| crystal | system | method | remark | result |
|---|---|---|---|---|
| amorphous InGaO_x (In/Ga = 1/1) | In atom (bonded to 5 O; 3.85 Å from the defect) at interstitial H (charge -1; as H on metal; nearest metals Ga at 1.6 Å, Ga at 2.0 Å, Ga at 2.8 Å, In at 3.2 Å and In at 3.2 Å) | LAK on r²SCAN geometries | such values missed their lab check, which had only other elements; a learned potential made the glass; usually not the lowest form at this charge | indium-115 quadrupolar coupling C_Q 329 MHz |
| amorphous InGaZnO₄ with a low mass density of 5.24 g cm⁻³ | In atom (bonded to 6 O at 2.13 to 2.37 Å), defect-free, quenched sample 8 | r²SCAN with semicore states | such values missed their lab check, which had only other elements; a learned potential made the glass | indium-115 quadrupolar coupling C_Q 158 MHz |
| amorphous InZnO_x (In/Zn = 1/3) | In atom (bonded to 6 O; 3.89 Å from the defect) at an O vacancy (charge +2; the missing O was bonded to 1 In and 3 Zn; nearest metals Zn at 2.1 Å, In at 2.2 Å, Zn at 2.3 Å, Zn at 2.4 Å and In at 3.4 Å) | LAK on r²SCAN geometries | such values missed their lab check, which had only other elements; a learned potential made the glass; includes a lasting rearrangement of the glass | indium-115 quadrupolar coupling C_Q -118 MHz |
| amorphous InZnO_x (In/Zn = 1/1) | In atom (bonded to 5 O and 1 H; to 5 O without the defect; 1.93 Å from the defect) at interstitial H (charge -1; as H on metal; nearest metals Zn at 1.8 Å, In at 1.9 Å, Zn at 2.0 Å, Zn at 3.0 Å and In at 3.1 Å) | LAK on r²SCAN geometries | such values missed their lab check, which had only other elements; a learned potential made the glass; it may ionize in a larger cell; usually not the lowest form at this charge | indium-115 quadrupolar coupling C_Q -123 MHz |
| amorphous indium gallium zinc oxide with an atomic ratio of In:Ga:Zn = 2:1:1 | In atom (bonded to 6 O at 2.07 to 2.51 Å), defect-free, quenched sample 1 | r²SCAN with semicore states | such values missed their lab check, which had only other elements; a learned potential made the glass; the sign means little, as η is near 1 | indium-115 quadrupolar coupling C_Q 239 MHz |
| amorphous In₂O₃ (a-In₂O₃) | In atom (bonded to 5 O; 3.22 Å from the defect) at interstitial H (charge -1; as a hydroxyl; nearest metals In at 2.6 Å, In at 2.7 Å, In at 3.0 Å, In at 3.1 Å and In at 3.2 Å) | r²SCAN | such values missed their lab check, which had only other elements; a learned potential made the glass; it may ionize in a larger cell; metals trap two of the electrons, and in HSE06 such forms are almost never as stable as charge +1; includes a lasting rearrangement of the glass | indium-115 quadrupolar coupling C_Q 265 MHz; EFG asymmetry parameter η 0.66 |
| amorphous indium gallium zinc oxide with an atomic ratio of In:Ga:Zn = 4:2:3 | In atom (bonded to 5 O; 3.92 Å from the defect) at an O vacancy holding two H (charge 0; as two H on metals; the missing O was bonded to 3 In; nearest metals In at 1.9 Å, In at 2.2 Å, In at 2.3 Å, Zn at 2.9 Å and Zn at 3.2 Å) | r²SCAN | such values missed their lab check, which had only other elements; a learned potential made the glass | indium-115 quadrupolar coupling C_Q -187 MHz; EFG asymmetry parameter η 0.58 |
| amorphous In-Zn oxide (In:Zn = 5:1) | In atom (bonded to 5 O and 1 H; to 5 O without the defect; 2.16 Å from the defect) at interstitial H (charge -1; as H on metal; nearest metals In at 1.9 Å, In at 2.0 Å, In at 2.2 Å, In at 3.2 Å and Zn at 3.3 Å) | HSE06 on r²SCAN geometries | such values missed their lab check, which had only other elements; a learned potential made the glass; usually not the lowest form at this charge | indium-115 quadrupolar coupling C_Q 257 MHz |
| amorphous In-Ga-Zn oxide (In:Ga:Zn = 10:1:1) | In atom (neighbours O at 2.06, 2.12, 2.13, 2.19 and 2.24 Å; nearest metal In at 3.23 Å; 2.27 Å from the defect) at an O vacancy (charge +2; the missing O was bonded to 3 In and 1 Zn; nearest metals Zn at 2.3 Å, In at 2.3 Å, In at 2.4 Å, In at 2.7 Å and Zn at 3.1 Å) | HSE06 on r²SCAN geometries | such values missed their lab check, which had only other elements; a learned potential made the glass; the sign means little, as η is near 1 | indium-115 quadrupolar coupling C_Q -101 MHz; EFG asymmetry parameter η 0.98 |
| amorphous In-Ga-Zn oxide (In:Ga:Zn = 1:2:1) | In atom (bonded to 6 O at 2.06 to 2.47 Å), defect-free, quenched sample 3 | r²SCAN with semicore states | such values missed their lab check, which had only other elements; a learned potential made the glass | indium-115 quadrupolar coupling C_Q 280 MHz |
| amorphous indium gallium zinc oxide with an atomic ratio of In:Ga:Zn = 5:1:6 | In atom (bonded to 7 O at 2.10 to 2.59 Å), defect-free, quenched sample 2 | r²SCAN with semicore states | such values missed their lab check, which had only other elements; a learned potential made the glass | indium-115 quadrupolar coupling C_Q -193 MHz |
| amorphous indium gallium zinc oxide with an atomic ratio of In:Ga:Zn = 3:1:2 | In atom (bonded to 6 O at 2.09 to 2.29 Å), defect-free, quenched sample 1 | HSE06 on r²SCAN geometries | such values missed their lab check, which had only other elements; a learned potential made the glass | indium-115 quadrupolar coupling C_Q -157 MHz |
| amorphous In-Ga-Zn oxide (In:Ga:Zn = 4:1:1) | In atom (bonded to 6 O; 3.83 Å from the defect) at an O vacancy (charge 0; the missing O was bonded to 3 In and 1 Zn; nearest metals In at 1.9 Å, In at 2.0 Å, In at 2.4 Å, Zn at 2.7 Å and Ga at 3.6 Å) | r²SCAN | such values missed their lab check, which had only other elements; a learned potential made the glass; it may ionize in a larger cell | indium-115 quadrupolar coupling C_Q 182 MHz; EFG asymmetry parameter η 0.45 |
| amorphous indium gallium zinc oxide with an atomic ratio of In:Ga:Zn = 2:1:2 | In atom (neighbours O at 2.10, 2.18, 2.26 and 2.28 Å; H at 1.73 Å; nearest metal Zn at 3.05 Å; 1.73 Å from the defect) at an O vacancy holding two H (charge 0; as two H on metals; the missing O was bonded to 1 In, 1 Ga and 2 Zn; nearest metals Zn at 2.0 Å, Zn at 2.0 Å, Ga at 2.5 Å, In at 2.8 Å and Zn at 3.1 Å) | HSE06 on r²SCAN geometries | such values missed their lab check, which had only other elements; a learned potential made the glass; includes a lasting rearrangement of the glass | indium-115 quadrupolar coupling C_Q -493 MHz; EFG asymmetry parameter η 0.50 |
| amorphous InGaO_x (In/Ga = 3/1) | In atom (with a share of the trapped electrons; neighbours O at 2.10, 2.14 and 2.19 Å; nearest metal Ga at 2.64 Å; 2.02 Å from the defect) at an O vacancy (charge 0; the missing O was bonded to 1 In and 2 Ga; nearest metals Ga at 2.0 Å, In at 2.0 Å, Ga at 2.7 Å, Ga at 3.2 Å and In at 3.5 Å) | LAK on r²SCAN geometries | such values missed their lab check, which had only other elements; a learned potential made the glass | indium-115 quadrupolar coupling C_Q -402 MHz; EFG asymmetry parameter η 0.20 |
| amorphous indium gallium zinc oxide with an atomic ratio of In:Ga:Zn = 5:1:3 | In atom (bonded to 5 O; 2.60 Å from the defect) at interstitial H (charge +1; as a hydroxyl; nearest metals In at 2.6 Å, Zn at 2.6 Å, In at 2.6 Å, In at 2.6 Å and In at 2.7 Å) | LAK on r²SCAN geometries | such values missed their lab check, which had only other elements; a learned potential made the glass | indium-115 quadrupolar coupling C_Q -178 MHz |